Calculated properties

adsorbate-free Ir (111) facet, surface Ir atom (bonded to 9 Ir, and to Ru of the adsorbate; level with the adsorbate-free surface's top heavy atom; one of 4 alike) beside the adsorbed product of the step Ru(EtCp)2 → Ru(EtCp)* + EtCp*, at a coverage of 0.98/nm² by r2SCAN ΔSCF on r2SCAN+rVV10 geometries (remark: its lab check passed, but had no case like this; the product may have lower forms) => Ir 4f7/2 core-level binding energy relative to E_F (calibrated against one experimental peak) 60.30 eV, Ir 4f7/2 core-level shift with respect to the substrate line -0.51 eV, initial-state contribution to the Ir 4f7/2 core-level shift relative to the substrate peak -0.51 eV, screening component of the substrate-referenced iridium 4f7/2 binding-energy shift 0.00 eV
bare Cu(111), Ir atom (bonded to 5 C, and to 4 Cu of the surface) of intact adsorbed (1,3-cyclohexadiene)(methylcyclopentadienyl)iridium, coverage 0.67 per nm² by PBEsol ΔSCF on r2SCAN+rVV10 geometries (remark: its lab check passed, but had no case like this; partly dissociated, with a bond stretched by over 18%; its calibration, in a metal, may not carry over; less sure for a transition metal in a compound) => Ir 4f7/2 core-level binding energy relative to E_F (calibrated against one experimental peak) 60.56 eV